Calculated properties

We ran HSE06 on SrCuScSe3 (Cmcm) and found that its magnetization M is 0.0 Bohr magnetons per atom.
We ran r2SCAN on half-Heusler TiCoAs (F-43m) and found that its magnetization M is 0.0 Bohr magnetons per atom.